| crystal | symmetry | case | method | result |
|---|---|---|---|---|
| monoclinic ordered Si$_{2.5}$Ge$_{0.5}$N$_{4}$ | Pm | [100] axis strained uniaxially by +1.5% | GFN1-xTB (tight binding) | strain energy per atom 1.635 meV per atom; uniaxial normal stress (compression negative) 3.052 GPa |
| tetragonal Ruddlesden-Popper Hf$_{2}$Sr$_{3}$O$_{7}$ | I4/mmm | pressure: 5 GPa | MS2 | calculated bandgap energy 3.9 eV |